DFT results

- tetragonal Nb4SiSb2 in I4/mcm: r²SCAN+rVV10, from the Fermi surface mean plasma frequency 3.12 eV
- orthorhombic intermetallic YPdGa in Pnma: r2SCAN width of the hyperbolic range of photon energy 0.00 eV, chroma C* 12, lightness L* 77, redness a* 5, yellowness b* 12, least plasma energy over polarisations 3.07 eV
- cubic Ba2DyReO6 (barium dysprosium rhenium oxide) in Fm-3m: r²SCAN, at 300 K with vibrations volume at 300 K with vibrations by r2SCAN 14.87 Å³ per atom
- orthorhombic LaGeBi in Cmcm, (151) face: r²SCAN+rVV10 work function 4.04 eV
- cubic intermetallic Ti3Mn in Fm-3m, double counting: fixed, kelvin: 600: r²SCAN+DMFT at 600 K with a fixed double counting magnetic ions' share of the states at the poorer edge of the gap by DMFT, taken as 0 if there is no gap or a wide band sets it 0.00 %
- Sb4Se3 in Pnma: HSE06+D3 volume 29.0 Å³ per atom
- hexagonal PtTi3N2 (platinum titanium nitride) in P63/mmc: r2SCAN volume 11.6 Å³ per atom
- orthorhombic PZT 20/80 in Cmm2: r²SCAN+rVV10 shear modulus 56 GPa, Young's modulus 144 GPa
- Ca2Ru5Ga9 in I4/mmm: linear response in r²SCAN electron-phonon coupling λ 0.22
- hexagonal intermetallic Nb2Ni3Ga in P63/mmc: r2SCAN magnetic moment 0.43 μB per atom
- antiperovskite Mg3AsN in Pm-3m: r2SCAN volume 14.9 Å³ per atom
- Ca3Al3NbSi2O14 in P321: DD-RSH-CAM with spin-orbit coupling theoretical band gap 7.67 eV
- monoclinic MgBe2Se3 (magnesium beryllium selenide) in Cc: HSE06 magnetic moment 0.00 μB per atom
- kesterite copper zinc germanium sulfide in I-4: Boltzmann equation in r²SCAN+rVV10 share of the lattice thermal conductivity that is tunnelling between modes at 300 K by the Boltzmann equation in r2SCAN 1.45 %, ratio of the best direction's lattice thermal conductivity to the worst's at 300 K by the Boltzmann equation in r2SCAN 1.01, lattice thermal conductivity in its worst direction at 300 K by the Boltzmann equation in r2SCAN 9.13 W/(m K), mean width of the phonons, as a share of their frequency, at 300 K by the Boltzmann equation in r2SCAN 2.35 %, mean lattice thermal conductivity at 300 K by the Boltzmann equation in r2SCAN 9.21 W/(m K)
- orthorhombic Sc4Sb3Se in Cmmm: r²SCAN+rVV10 bulk modulus 75 GPa
- monoclinic Sr2Cu2ZrS5 (strontium copper zirconium sulfide) in C2/m: r2SCAN lattice thermal conductivity along a at 300 K by the Boltzmann equation in r2SCAN 1.39 W/(m K), lattice thermal conductivity along b at 300 K by the Boltzmann equation in r2SCAN 3.04 W/(m K), lattice thermal conductivity along c at 300 K by the Boltzmann equation in r2SCAN 1.27 W/(m K), free path beyond which half of the heat is carried at 300 K by the Boltzmann equation in r2SCAN 11.6 nm, mean lattice thermal conductivity with one isotope of each element at 300 K by the Boltzmann equation in r2SCAN 1.89 W/(m K), share of the heat-carrying phonons' scattering that is by four-phonon collisions at 300 K by the Boltzmann equation in r2SCAN 13.1 %